Computed values

| compound | symmetry | case | theory | remark | result |
|---|---|---|---|---|---|
| tetragonal SrCaCu₂F₈ | I4̄ | neutral hydrogen interstitial defect, supercell size: 24 atoms | LDA+U | - | net spin moment of the cell 3 μB; largest spin moment on one atom 0.734 μB |
| tetragonal cadmium ferrite | I4₁/amd | neutral cadmium vacancy defect, supercell size: 28 atoms | r2SCAN | - | net spin moment of the cell 0.018 μB; largest spin moment on one atom 3.872 μB |
| HfTiZn2 | P4/mmm | neutral Ti-on-Zn antisite, 32-atom cell | r2SCAN+D3(BJ)-ATM | doubtful: the moment doesn't fit the electron count, so bands are partly filled on this k-mesh | net spin moment of the cell 1.755 μB; largest spin moment on one atom 1.405 μB |
| orthorhombic InGa₂AlAs₄ | Pmm2 | neutral arsenic vacancy defect (next to 2 Al and 2 In), supercell size: 32 atoms | MS-B86bl | - | net spin moment of the cell 0.923 μB; largest spin moment on one atom 0.066 μB |
| TaTe4 | C2/c | Co substituting for Ta, 1 in 6 | r2SCAN | doubtful: the moment doesn't fit the electron count, so bands are partly filled on this k-mesh | net spin moment of the cell 3.224 μB; largest spin moment on one atom 2.179 μB |
| triclinic Rb₃RhF₆ | P1̄ | rhodium-site titanium, substitution level 1/4 | r2SCAN | - | net spin moment of the cell 1 μB; largest spin moment on one atom 0.748 μB |
| zinc blende ZnS | - | zinc-site rhenium, 25% Re doping | r2SCAN+SOC | doubtful: the moment doesn't fit the electron count, so bands are partly filled on this k-mesh | net spin moment of the cell 0.749 μB; largest spin moment on one atom 0.463 μB; largest orbital moment on one atom, in size 0.072 μB |
| hexagonal americium(III) chloride | P6₃/m | neutral chlorine vacancy defect, supercell size: 24 atoms | PBEsol | - | net spin moment of the cell 37 μB; largest spin moment on one atom 5.917 μB |
| cubic V₆FeIr | Pm3̄ | neutral iron-on-vanadium antisite, supercell size: 32 atoms | r2SCAN | doubtful: the cells may be in different spin or electronic states, so their differences needn't come from the stated change | net spin moment of the cell 2.773 μB |
| tetragonal AgInGeS₄ | I4̄ | sulfur-site phosphorus, substitution level 1/20 | PBEsol | - | net spin moment of the cell 1 μB; largest spin moment on one atom 0.331 μB |
| monoclinic Li₃Ba₂NbN₄ | C2/c | neutral barium vacancy defect, supercell size: 60 atoms | r2SCAN | - | net spin moment of the cell 2 μB; largest spin moment on one atom 0.364 μB |
| tetragonal CsRbNa₂S₂ | P4mm | sodium-site lead, substitution level 1/8 | mBEEF | - | net spin moment of the cell 0.999 μB; largest spin moment on one atom 0.229 μB |